First-principles data

compound & symmetry & case & method & remark & result \\
\hline
Mo$_{2}$TiHfS$_{8}$ & C2/m & - & PET-MAD-S 1.6 (machine-learned potential) & without LO-TO splitting & ω$_{max}$(Γ) 390 1/cm \\
ordered Cd$_{0.5}$Hg$_{0.5}$Se & P$\bar{4}$m2 & -3% (001) biaxial strain & DFT (LDA) & - & calculated bandgap energy 0.00 eV \\